DFT results

We ran LAK ΔSCF on r²SCAN geometries on an In atom (neighbours O at 2.04, 2.08, 2.08 and 2.09 Å; nearest metal In at 3.12 Å; 2.55 Å from the defect) at interstitial H (charge +1; as a hydroxyl; nearest metals Zn at 2.4 Å, In at 2.6 Å, Ga at 2.6 Å, In at 2.8 Å and In at 2.9 Å) in a-InGaZnO4 (cooling rate 270 K/ps) (remark: not checked against measurements; a learned potential made the glass; without the cell's charged background, about 0.2 eV higher per unit of positive charge) and found that its XPS chemical shift ΔE_b of the In 3d level relative to its mean in the defect-free film is 0.46 eV.